Compound  Space group  System  Functional  Remark  Result
electron ionization of gaseous CHF2CF2CH2F with neutral loss of CHF2CF2 to leave CH2F⁺ and 2 free electrons  -  parent molecule: 1,1,2,2,3-pentafluoropropane  r2SCAN-D4//ωB97X-D3(BJ)  -  0 K thermochemical limit for the reaction 12.92 eV
BCl3 adsorbed on bare monoclinic HfO2(001)  -  coverage 0.95 per nm², intact  ωB97M-V//r2SCAN+rVV10  not checked against measurements; the surface is metastable, as it has a lower form; at best metastable, as a reacted form is lower in r2SCAN+rVV10; a bond of the surface opens  adsorption energy (negative if bound) -3.11 eV
chlorine-assisted activation HI* + Cl* → HCl* + I* on Ru(0001) precovered with 7.9 Cl per nm²  -  cell cross-section 1.02 nm^2  RPBE//rev-vdW-DF2  not checked against measurements; an adsorbed state may be short-lived  ΔE_rxn (species adsorbed separately) -0.34 eV
pristine C54-TiSi2(001)  -  reaction MoO2Cl2 → MoO2Cl* + Cl* at a full inhibitor layer of butanethiol (bound by BuSH → C4H9S* + H*; 5.1 per nm²), less one molecule per cell,, simulation cell cross-section 1.57 nm²  optB88-vdW//r2SCAN+rVV10  not checked against measurements; from a constrained structure, not a true saddle; the slab has a lower form  transition-state energy relative to the separated reactants -2.08 eV
amorphous InGaZnO4 with a low mass density of 5.53 g cm⁻³  -  Ga atom (neighbours O at 1.87, 1.87 and 1.88 Å; H at 1.57 Å; nearest metal Zn at 2.94 Å; 1.57 Å from the defect) at an O vacancy holding one H (charge -1; as H on metal; the missing O was bonded to 2 In and 1 Ga; nearest metals In at 1.9 Å, Ga at 1.9 Å, In at 2.1 Å, Zn at 3.9 Å and Zn at 3.9 Å)  HSE06 on r2SCAN geometries  such values missed their lab check; a learned potential made the glass; metals trap two of the electrons, and in HSE06 such forms are almost never as stable as charge +1; the sign means little, as η is near 1  ⁷¹Ga quadrupole coupling C_Q (eQV_zz/h) -18.3 MHz; quadrupolar asymmetry parameter η_Q 0.98
methylated amorphous SiO2 with 2.8 × 10¹⁴ Si-CH3/cm² and 1.4 × 10¹⁴ OH/cm² (SiOCH model)  -  reaction O-H* + Ru(acac)3 → O-Ru(acac)2* + Hacac (Ru(acac)3 = tris(acetylacetonato)ruthenium) at a full inhibitor layer of bis(dimethylamino)dimethylsilane (bound by SiMe2(NMe2)2 + H* → SiC4H12N* + C2H7N; 0.7 per nm²), simulation cell cross-section 1.45 nm²  r2SCAN+rVV10  not checked against measurements; crowded by its periodic images; one patch of a glass that a learned potential made; the slab may have a lower form  energy barrier with respect to the adsorbed state 2.51 eV
(010)-oriented monoclinic HfO2 between two (001)-oriented TiN electrodes with O added at an areal density of 7.5 nm⁻²  -  O atom (bonded to 2 Ti at 1.87 to 1.98 Å and 1 Hf at 2.03 Å; 1.6 Å into the monoclinic HfO2(010) from the electrode's outer plane) in a stack  r2SCAN ΔSCF  atoms' shifts narrowly missed their lab check; one small model of the interface; the oxide's binding energies are probably too high  O 1s binding energy relative to the Fermi level, calibrated to one measured line 529.82 eV
amorphous indium gallium zinc oxide with an atomic ratio of In:Ga:Zn = 1:1:4  -  In atom (neighbours O at 2.09, 2.10, 2.11, 2.16 and 2.22 Å; nearest metal Zn at 2.98 Å; 4.83 Å from the defect) at an O vacancy (charge +1; the missing O was bonded to 1 Ga and 2 Zn; nearest metals Ga at 1.8 Å, Zn at 2.0 Å, Zn at 2.3 Å, Zn at 3.1 Å and Zn at 3.1 Å)  LAK on r2SCAN geometries  a learned potential made the glass; this form is never the stable one in HSE06  s-projected atomic spin population (PAW sphere) 0.003 electrons; p spin population ρ_p inside the atom's PAW sphere 0.002 electrons; local d spin magnetization in the PAW sphere 0.001 electrons
ferroelectric lithium tantalate  R3c  Zn incorporated on the Ta sublattice (Zn_Ta), growth conditions chosen to minimise the dopant's formation energy, chemical potentials of -2.18 eV (Zn) and -8.51 eV (Ta) referenced to the elements  r2SCAN with HSE06 band edges + a polaron self-interaction correction  not checked against measurements  E_f(q = -2, E_F = E_VBM) 8.17 eV
a-InZnO (In:Zn = 1:3)  -  O atom (bonded to 4 Zn; 3.21 Å from the defect) at interstitial H (charge +1; as a hydroxyl; nearest metals Zn at 2.1 Å, Zn at 2.4 Å, In at 2.6 Å, In at 2.7 Å and Zn at 2.7 Å)  DFT (r2SCAN)  not checked against measurements; a learned potential made the glass; includes a lasting rearrangement of the glass; without the cell's charged background, about 0.2 eV higher per unit of positive charge; with the core hole its sign may differ  O 1s binding energy shift in the initial-state approximation, relative to the O mean in the pristine film 0.15 eV; ΔE_B(O 1s, initial state) with respect to the same site in the defect-free cell 0.37 eV
amorphous Si3N4 with 4.3×10¹⁴ cm⁻² NH2 and 4.3×10¹⁴ cm⁻² NH  -  Mo(CO)6 adsorbed on a full inhibitor layer of methanesulfonic acid (bound by MeSO3H + NH2* → CH3SO3* + NH3; 3.4 per nm²), less one molecule per cell,, simulation cell cross-section 1.16 nm²  ωB97M-V//r2SCAN+rVV10  not checked against measurements; one patch of a glass that a learned potential made; the slab has a lower form  molecular adsorption energy (negative if bound) -0.76 eV
adsorbed CH3C(CH2)OH on Rh(111)  -  -  rev-vdW-DF2  -  ΔZPE of adsorption 0 eV; Bader net charge Q_ads -0.10 e; ΔΦ (after minus before adsorption) at one adsorbate per 1.01 nm² -0.73 eV; harmonic ν_max of the adsorbate 3462 1/cm